crystal & system & functional & remark & result \\
\hline
chlorinated monoclinic HfO$_2$($\bar{1}$11) bearing 2.3 terminal Cl nm⁻² and 6.9 bridging Cl nm⁻² & etch step *HfCl3 + HCl(g) → *HfCl3-Cl + H (on 1 O) (HCl splitting its H-Cl bond), 1.31 nm^2 surface supercell & rev-vdW-DF2//r²SCAN+rVV10 & not checked against measurements; includes the strain of a crowded layer & ΔE$_{ads}$ before reaction (negative if bound) -0.26 eV; reaction energy from the separated reactants to the product 0.95 eV \\
Si$_{0.5}$Ge$_{0.5}$(100)-(2×1):H (one H per dimer atom) & etch step (*GeH)(*Si)2SiH + H2O(g) → (*Si)2SiH(OH) + *GeH2 (H2O breaking the Si-Ge dimer bond), attack on the 2.46 Å bond of Si, initial distances to H, Si, Si and Ge of 1.49, 2.35, 2.36 and 2.46 Å respectively, 1.22 nm² slab cell & HSE06-D3(BJ)//r²SCAN+rVV10 with a ωB97M-V cluster correction & not checked against measurements; one random arrangement of the alloy & ΔE$_{ads}$ prior to reaction (< 0 when bound) -0.19 eV; reaction energy from separated reactants to product -0.77 eV \\
(2×1) phase of H-covered Si(001) & reaction PH3(g) + H* → PH2* + H2(g) (exchange with a surface group; the two bonds swap partners) at a surface Si atom, periodic surface cell, 2.36 nm² & HSE06-D3(BJ)//r²SCAN+rVV10 & not checked against measurements & adsorption energy of the reactant before it reacts (negative values mean binding) -0.31 eV; reaction energy from separated reactants to separated products -0.35 eV; reaction energy ΔE, separated reactants → adsorbed products (before desorption) -0.41 eV; product desorption energy 0.06 eV \\
bare Ge(001)-(2×1) surface, biaxial strain −1.5% & reaction Ge2H6(g) → GeH3* + GeH3* (dissociative adsorption; the two halves go to facing atoms of two dimer rows) at whichever two nearby dimer atoms give the lowest path (bare Ge and bare Ge), periodic surface cell, 2.48 nm² & RPBE//r²SCAN+rVV10 & not checked against measurements & adsorption energy of the reactant before it reacts (negative values mean binding) 0.14 eV; reaction energy relative to the separated reactants -0.55 eV; reaction energy at the most stable site found, from separated reactants to product -1.01 eV \\